Simulation summary

According to HSE06+D3, oxalonitrile (C2N2) (space group Pbca) (at 0.5 GPa) (remark: doubtful: the cell may not be fully relaxed) has a me* of 2.09 m₀.
At the AM05+U level, Pb2ZrTiO6 (space group P4/mmm) (remark: doubtful) shows a me* of 0.83 m₀.
At the hybrid DFT (HSE06) level, AuFe4Ta (space group F-43m) (remark: doubtful) shows a compression modulus of 167 GPa.
At the r2SCAN+D3(BJ) level, C14H14N4O4 (space group P-1) (+4.5% biaxial strain in the (100) plane, other dimensions held) (remark: doubtful) shows a me* of 5.12 m₀.